r2SCAN+U predicts that triclinic Ni₆O₇ in P1̄, #2 has a ratio of bulk to shear moduli (K/G) of 1.90, a longitudinal wave velocity of 6.95 km s⁻¹, a transverse speed of sound of 3.86 km s⁻¹, an average sound speed v_avg of 4.30 km s⁻¹, a Debye characteristic temperature of 604 K and a minimum phonon thermal conductivity of 1.8 W/mK.

r2SCAN meta-GGA gives NiRu4Ga5 in P4/mmm (remark: metallic, and in good metals electrons carry most of the heat) a ratio of bulk to shear moduli (K/G) of 2.29, a longitudinal wave velocity of 5.77 km s⁻¹, a transverse speed of sound of 3.03 km s⁻¹, an average sound speed v_avg of 3.39 km s⁻¹, a Debye characteristic temperature of 427 K and a minimum phonon thermal conductivity of 1.2 W/mK.

r2SCAN meta-GGA predicts that trigonal CInNTi₃ in P3̄m1, #164 (remark: metallic, and in good metals electrons carry most of the heat) has a ratio of bulk to shear moduli (K/G) of 1.41, a longitudinal wave velocity of 7.37 km s⁻¹, a transverse speed of sound of 4.45 km s⁻¹, an average sound speed v_avg of 4.92 km s⁻¹, a Debye characteristic temperature of 622 K and a minimum phonon thermal conductivity of 1.6 W/mK.

r2SCAN+rVV10 gives Tl2HgGeTe4 in I-42m a ratio of bulk to shear moduli (K/G) of 2.13, a longitudinal wave velocity of 2.39 km s⁻¹, a transverse speed of sound of 1.28 km s⁻¹, an average sound speed v_avg of 1.43 km s⁻¹, a Debye characteristic temperature of 135 K and a minimum phonon thermal conductivity of 0.28 W/mK.